hydroxylated (0001) face of hexagonal La2O3 at an areal OH density of 10.0 nm⁻², reaction MoCl5 → MoCl4* + Cl* at a full inhibitor layer of aniline (bound by aniline + OH* → C6H6N* + H2O; 3.3 per nm²), 1.20 nm² cell | optB88-vdW//r2SCAN+rVV10 (remark: not checked against measurements; a surface atom is drawn up, over an unknown barrier; other bonds change too; the inhibitors move aside, over an unknown barrier; the slab has a lower form; the surface has many forms, and lower ones may exist) | reaction energy (from the separated reactants to the adsorbed products): -0.84 eV
amorphous Al2O3 with 7.2 OH per nm², reaction Si2H6 → SiH2(SiH3)* + H* (with one of the surface's OH pulled off it and onto the Si, so that the unit has no bond to the surface), 1.11 nm² cell | r2SCAN+rVV10 (remark: not checked against measurements; a product has no bond to the surface, and might desorb; one patch of a glass that a learned potential made; the slab has a lower form) | reaction energy (from the separated reactants to the adsorbed products): -0.24 eV
OH-terminated a-MoO3 (4.1 OH/nm²) as a model for molybdenum native oxide, reaction [C5H4N]H* + HfCl4 → [C5H4N]HfCl3* + HCl at a full inhibitor layer of pyridine (bound by pyridine → C5H4N* + H*; 2.0 per nm²), less one molecule per cell,, 1.46 nm² cell | optB88-vdW//r2SCAN+rVV10 (remark: not checked against measurements; a structure isn't fully relaxed; its electronic state is in doubt; one patch of a glass that a learned potential made) | reaction energy (from the separated reactants to the separated products): 0.40 eV
pristine (100) surface of TiN, reaction Ru(EtCp)(NC4H4) → C11H12NRu* + H* (by C-H scission, on the surface's metal atoms; Ru(EtCp)(NC4H4) = (ethylcyclopentadienyl)(pyrrolyl)ruthenium) at a full inhibitor layer of aniline (bound by aniline → C6H6N* + ½ H2; 4.5 per nm²), less one molecule per cell,, 1.78 nm² cell | optB88-vdW//r2SCAN+rVV10 (remark: not checked against measurements; other bonds change too) | reaction energy (from the separated reactants to the adsorbed products): 0.02 eV
H–Si(110) (every top-layer Si singly H-terminated), reaction Si-H* + Hf(MeCp)2Me(OMe) → Si-Me* + HfH(MeCp)2(OMe) (Hf(MeCp)2Me(OMe) = methoxo(methyl)bis(methylcyclopentadienyl)hafnium), 1.25 nm² cell | ωB97M-V//r2SCAN+rVV10 (remark: not checked against measurements) | reaction energy (from the separated reactants to the adsorbed products): -1.05 eV | reaction energy (from the separated reactants to the separated products): -0.22 eV | desorption energy of the gaseous product: 0.83 eV
a-HfO2 with a surface OH coverage of 6.7 per nm², reaction [C6H6N]* + GaMe3 → Me* + [C6H6N]GaMe2 (GaMe3 = trimethylgallium) at a full inhibitor layer of aniline (bound by aniline + OH* → C6H6N* + H2O; 4.2 per nm²), less one molecule per cell,, 1.19 nm² cell | r2SCAN+rVV10 (remark: not checked against measurements; one patch of a glass that a learned potential made) | reaction energy (from the separated reactants to the separated products): 0.95 eV
a-SiO2 with a surface OH coverage of 4.1 per nm², reaction O-H* + Ir(MeCp)(chd) → O-Ir(MeCp)(chd·H)* (Ir(MeCp)(chd) = (1,3-cyclohexadiene)(methylcyclopentadienyl)iridium), 1.45 nm² cell | rev-vdW-DF2//r2SCAN+rVV10 (remark: not checked against measurements; one patch of a glass that a learned potential made; the slab has a lower form) | reaction energy (from the separated reactants to the adsorbed products): -0.93 eV
a-TiO2, 4.1 OH·nm⁻², with O-Ru(C5H5)(CO)2* from CpRu(CO)2Et (O-H* + RuCpEt(CO)2 → O-Ru(C5H5)(CO)2* + C2H6), reaction Ru(C5H5)(CO)2* + H2 → RuH(C5H5)(CO)2* + H* (with that H on an atom that held the fragment), 1.46 nm² cell | r2SCAN+rVV10 (remark: not checked against measurements; a product has no bond to the surface, and might desorb; one patch of a glass that a learned potential made; other bonds change too) | reaction energy (from the separated reactants to the adsorbed products): -0.61 eV
H-terminated 4H-SiC(0001) (one H per surface Si atom), reaction Ru(dmbd)(CO)3 → Ru(dmbd)(CO)2* + CO (Ru(dmbd)(CO)3 = tricarbonyl(2,3-dimethylbutadiene)ruthenium), 0.98 nm² cell | ωB97M-V//r2SCAN+rVV10 (remark: not checked against measurements; on the hexagonally stacked one of this polytype's two terraces) | reaction energy (from the separated reactants to the adsorbed products): 0.71 eV | reaction energy (from the separated reactants to the separated products): 0.85 eV | desorption energy of the gaseous product: 0.13 eV
clean molybdenum (110) surface, reaction [C4H7O]* + MoF6 → F* + [C4H7O]MoF5* at a full inhibitor layer of butanal (bound by butanal → C4H7O* + ½ H2; 5.9 per nm²), 1.54 nm² cell | optB88-vdW//r2SCAN+rVV10 (remark: not checked against measurements; other bonds change too) | reaction energy (from the separated reactants to the adsorbed products): -0.80 eV
bare W(110), reaction Hf(NMe2)4 → C8H23HfN4* + H* (by C-H scission; Hf(NMe2)4 = tetrakis(dimethylamido)hafnium) at a full inhibitor layer of butanethiol (bound by BuSH → C4H9S* + ½ H2; 6.1 per nm²), less one molecule per cell,, 1.48 nm² cell | optB88-vdW//r2SCAN+rVV10 (remark: not checked against measurements; a product has no bond to the surface, and might desorb; the reference layer relaxed to a lower form) | reaction energy (from the separated reactants to the adsorbed products): 0.22 eV
distorted bare cubic TaN(100) surface, reaction MoO2Cl2 → MoO2Cl* + Cl* at a full inhibitor layer of bis(dimethylamino)dimethylsilane (bound by SiMe2(NMe2)2 → SiC4H12N* + C2H6N*; 1.3 per nm²), 1.54 nm² cell | rev-vdW-DF2//r2SCAN+rVV10 (remark: not checked against measurements; its electronic state is in doubt; the ideal slab's distortion is peculiar to this cell) | reaction energy (from the separated reactants to the adsorbed products): -5.41 eV
AlN(0001), with NH2 on three in four of the top Al atoms and NH3 on the rest, carrying the product of N-H* + Ru(acac)2(CO)2 → N-Ru(acac)(CO)2* + Hacac, reaction Ru(acac)(CO)2* + H2 → RuH(CO)2* + Hacac, 1.00 nm² cell | HSE06-D3(BJ)//r2SCAN+rVV10 (remark: not checked against measurements; the polar slab has an unscreened field; the precursor's own reaction is doubtful) | reaction energy (from the separated reactants to the adsorbed products): -0.58 eV | reaction energy (from the separated reactants to the separated products): 0.21 eV | desorption energy of the gaseous product: 0.79 eV
hydroxylated (0001) surface of wurtzite ZnO with 5.6 bridging OH groups per nm², reaction O-H* + Ru(EtCp)2 → O-Ru(EtCp)* + EtCpH (Ru(EtCp)2 = bis(ethylcyclopentadienyl)ruthenium) at a full inhibitor layer of (dimethylamino)trimethylsilane (bound by SiMe3(NMe2) + H* → SiC3H9* + C2H7N; 2.8 per nm²), less one molecule per cell,, 1.44 nm² cell | r2SCAN+rVV10 (remark: not checked against measurements; the polar slab has an unscreened field) | reaction energy (from the separated reactants to the adsorbed products): 0.98 eV
clean ruthenium (0001) surface, reaction RuO4 → RuO3* + O* at a full inhibitor layer of (dimethylamino)dimethyl(octyl)silane (bound by SiMe2(nOct)(NMe2) → SiC12H28N* + ½ H2; 1.9 per nm²), less one molecule per cell,, 1.57 nm² cell | rev-vdW-DF2//r2SCAN+rVV10 (remark: not checked against measurements; its electronic state is in doubt; the reference layer relaxed to a lower form) | reaction energy (from the separated reactants to the adsorbed products): -5.09 eV
Si0.5Ge0.5(100) surface with each dimer's Si bearing OH and its Ge bearing H, on alternate sides of the dimer row, reaction MoO2Cl2 → MoOCl2(H)* + O* (in which the surface's Si-Ge bond parts, with what it took from the surface in brackets) at a full inhibitor layer of (dimethylamino)trimethylsilane (bound by SiMe3(NMe2) + H* → SiC3H9* + C2H7N; 3.3 per nm²), 1.22 nm² cell | HSE06-D3(BJ)//r2SCAN+rVV10 (remark: not checked against measurements; one random arrangement of the alloy; other bonds change too) | reaction energy (from the separated reactants to the adsorbed products): -0.16 eV